planar-constrained hexagonal h-AlN with 33.3% of the cations replaced by Gd (wz (0001) in-plane lattice, ε∥ = +1%, 1 SQS, Al32Gd16N48) was studied in DFT-LDA (remark: not checked against measurements), where its a lattice parameter equals 3.360 Å and its c-axis lattice parameter equals 4.845 Å.
the aqueous cleavage of the Ge-N bond of Ge(OH)3-NHGeH3 (a cluster model of germanium oxynitride) by OH⁻ (microsolvated by 3 extra waters, 1 mol/L etchant, associative route) was studied in r²SCAN-D4/SMD//B3LYP-D4 (remark: this method missed its lab check), where its overall free-energy barrier ΔG‡ (25 °C, largest climb from the reactants or any earlier minimum) equals 27.5 kJ/mol and its log10 of the per-bond transition state theory rate in s⁻¹ at 25 °C in 1 M etchant equals 8.0.
Chlorine incorporated on the nitrogen sublattice (Cl(N)) in cubic boron nitride (net charge +2 e) was studied in PBEsol (partly with r²SCAN force constants) + T-matrix (remark: not checked against measurements; the defect's scattering is probably a little low; a weak resonance can come from the cell's size; from a small supercell, whose images affect the defect strongly), where its phonon-scattering resonance frequency f_res equals 11 THz.
The complex formed by a hydrogen interstitial and zirconium incorporated on the hafnium sublattice (H(i)–Zr(Hf)) in monoclinic hafnium dioxide (spin magnetic moments of 1 and 0 μB in charge states 0 and -1, respectively, metastable in charge state 0) was studied in r²SCAN + one-dimensional multiphonon theory with HSE06 coupling (remark: one charge is never the lowest (negative U); depends on where the coupling is taken; such values missed their lab check badly, and real capture can be far faster), where its electron capture cross-section σn at 300 K via direct multiphonon emission, defect charge q = 0 before capture equals 5.5e-16 cm².